## monoclinic Cu₂Ag₃La₂ (#12)
DFT (r2SCAN) results
unit-cell edge length a: 10.21 Å
lattice parameter b: 4.254 Å
unit-cell parameter c: 6.978 Å

## cubic Ni₃SrO₄ (#223)
PET-OMAD-S (machine-learned potential) results
volume per atom: 10.4 Å³ per atom